DFT (PBE) predicts that trigonal Nb1 V2 (P3̄m1, #164) has a volume of 16 Å³ per atom.
MACE-MPA-0 (machine-learned potential) gives orthorhombic Ca1 Mn1 O4 Sn1 (Imma, #74) a lowest optical phonon at the zone centre (negative if imaginary) of 98.21 cm⁻¹.
r²SCAN+rVV10 gives cubic La1 Zn1 (Pm3̄m, #221) a density of states within about 0.2 eV of the Fermi level of 0.987 states/eV per atom and a mean Fermi velocity of 4.202 10⁵ m/s.
LAK predicts that rhombohedral Al1 In1 O3 (R32, #155) has a computed band gap of 3.5 eV.
WC gives tetragonal Be2 Ca1 Ge2 (P4/nmm, #129) a computed band gap of 0.0 eV.
DFT (PBE) gives orthorhombic Al1 In1 N2 (Pna2₁, #33) (+1% strain applied along the [010] axis) a volume of 13 Å³ per atom.
DFT (PBE) predicts that tetragonal C3 Ge2 Pb1 Si4 (I4̄m2, #119) (keeping the SnSi₄C₃Ge₂ lattice) has a density of states within about 0.2 eV of the Fermi level of 0.110 states/eV per atom.
MACE-MPA-0 (machine-learned potential) gives orthorhombic O10 Sn3 Zr2 (Cmmm, #65) a volume of 13 Å³ per atom.
PBE+D3(BJ) predicts that orthorhombic S3 Sb2 (Pnma, #62) (under uniaxial strain of +1.5% in the [010] direction, other dimensions fixed) has a mean distance to the nearest neighbour of 2.543 Å, a shortest distance from S to its first shell of neighbours of 2.498 Å and a longest distance from S to its first shell of neighbours of 2.681 Å.
DFT-LDA predicts that hexagonal C1 Ta1 (P6₃/mmc, #194) has a density of states within about 0.2 eV of the Fermi level of 0.415 states/eV per atom.
DFT (PBE) predicts that rhombohedral Ge1 Mg2 O6 Sn1 (R3, #146) (+2% strain applied along the [112̄0] axis) has a lattice constant a of 5.176 Å, a lattice constant c of 13.98 Å, a density of 5.091 g/cm³, a mean distance to the nearest neighbour of 1.980 Å, a shortest distance from Ge to its first shell of neighbours of 1.899 Å and a longest distance from Ge to its first shell of neighbours of 2.015 Å.
DFT (PBE) gives monoclinic Cd1 Hg1 Te3 Zn1 (Cm, #8) a computed band gap of 0.2 eV.
PBE+D3(BJ) gives tetragonal Ba2 Cd1 H8 Sn1 (P4mm, #99) (biaxially strained by -3% in the (001) plane) a lattice constant a of 4.018 Å, a lattice constant c of 10.51 Å, a density of 5.029 g/cm³, a mean distance to the nearest neighbour of 2.186 Å, a shortest distance from Ba to its first shell of neighbours of 2.543 Å and a longest distance from Ba to its first shell of neighbours of 3.018 Å.
rev-vdW-DF2 predicts that FeTaS2Te2 (P-6m2) has a magnetic moment of 0.2 μB per atom.
DFT (r2SCAN) gives orthorhombic O9 Sr3 Ti2 Zr1 (Cmmm, #65) a formation energy of -3.5 eV per atom.
DFT (PBEsol) gives monoclinic Pd1 Pt1 Te4 (P2₁/c, #14) (-1.2% strain applied along the [001] axis) a computed band gap of 0.0 eV.